Simulation summary

* InGa2P2Sb [Cm], (010) face, 6.2 Å slab: r2SCAN CBM depth below vacuum 4.68 eV
* CoPt2Al intermetallic [P4/mmm], neutral Al antisite on the Pt site (Al_Pt), 32-atom simulation cell: PBEsol average nearest-neighbor outward relaxation at the defect site -0.011 Å, greatest distance moved by any host atom 0.112 Å
* MgHfNiCu intermetallic [F-43m], (110) face, 4.4 Å slab: PBEsol work function Φ 3.83 eV
* Mg3V2O8 (magnesium vanadium oxide) [R-3m], vanadium-site Ti (Ti_V), substituted fraction x = 1/4: DD-PBE0 calculated max. energy gap near E_F 3.767 eV, calculated HOMO-LUMO energy gap ΔE_HL 1.178 eV, net μ_spin per cell 1 Bohr magnetons, maximum site-projected spin moment 0.246 Bohr magnetons; vs lab value: undoped Mg3V2O8 (Cmce): optical gap = 3.85 eV (fundamental absorption boundary, optical absorption)
* BaCa2Mg intermetallic [P4mm], (110) face, 5.8 Å slab: PBEsol (remark: doubtful) average DOS within approximately ±0.2 eV of the Fermi level 1.180 states/eV per atom
* MgLa3O [Pm-3m]: TASK average DOS within approximately ±0.4 eV of the Fermi level 0.708 states/eV per atom
* SrRuO3 [C2221], K substituting for Sr (10-fold site), 1 in 8: PBEsol substitutional energy 2.78 eV
* LaIrSbO [P4/nmm], (100) face, 6.3 Å slab: LDA calculated energy gap 0.00 eV